Li₂Y₂MgHfZr₃N₈ (space group P3m1) by DFT-PBEsol -> formation energy per atom -1.6 eV atom⁻¹
AgAu2Ge2Si3P6 (space group I-42m) by DFT (r2SCAN) -> bulk elastic modulus 89 GPa
tantalum gold carbide (Ta₂AuC) (space group P6₃/mmc) by DFT-PBEsol -> bulk elastic modulus 239 GPa
Al₂WCN₂ (space group P3m1) by DFT (r2SCAN) -> ρ 7.33 g cm⁻³, energy above the lowest-energy combination of other phases 344 meV/atom, cohesive energy Ec 6.19 eV atom⁻¹, N(EF) 0.20 per eV per atom
TlLa₂NbW₂O₁₂ (space group C2/c), temperature: 300 by Boltzmann equation in r2SCAN -> average lattice thermal conductivity at 300 K from the Boltzmann transport equation with r2SCAN 1.00 W/mK, κ_lat along the lowest-conductivity axis (T = 300 K, BTE, r²SCAN) 0.89 W/mK, max/min LTC anisotropy at 300 K (DFT-r2SCAN + BTE) 1.22, mean relative phonon linewidth at 300 K (r2SCAN) 4.9 %, off-diagonal fraction κOD/κL at 300 K (BTE, r2SCAN) 47.93 %
ZnSiS₃ (space group C222₁) by hybrid DFT (HSE06) -> calculated min. direct gap 4.41 eV
zinc-blende HgSe (space group F-43m) by r2SCAN+D4 -> magnetic moment 0.0 Bohr magnetons per atom
VW3 (space group Pm-3n), (310) surface by DFT (r2SCAN) -> E_vac − EF 4.4 eV
Th₄TiGe₄MoN₁₄ (space group Cm), element: N by r2SCAN, initial state alone -> average N 1s binding energy in the initial-state approximation 394.58 eV, site-to-site spread (max − min) of N 1s binding energies in the initial-state approximation 1.23 eV
cadmium telluride (CdTe₃) (space group Cc), temperature: 600, bands: hse06, carriers: holes, doping: 19 by r2SCAN's bands fitted to HSE06's (with spin-orbit coupling) -> Eg used (HSE06+SOC) 0.85 eV
ZnB12C2 (space group Imma), (010) surface by DFT (r2SCAN) -> surface formation energy 1.8 J/m²
Sn₅TeS₄ (space group Pnma) by DFT (r2SCAN) -> κL along c at 300 K (r2SCAN-BTE) 1.11 W/mK